PBEsol ΔSCF on HSE06 geometries gives a Si atom (bonded to 3 O at 1.62 to 1.64 Å and 1 Si at 2.31 Å; 1.3 Å into the amorphous SiO2 from the interface) in a stack of atomistic model 2 of SiO2 on the (111) surface of silicon (remark: atoms' shifts narrowly missed their lab check; one small model of the interface; the frozen core made Si's shifts 12% too large in test molecules; includes this model's interface dipole) a core-level Si 2p binding-energy shift (relative to the mean line inside the Si) of 2.58 eV, an initial-state part of the Si 2p shift (relative to the mean line inside the Si) of 1.29 eV and a final-state (screening) part of the Si 2p shift (relative to the mean line inside the Si) of 1.29 eV.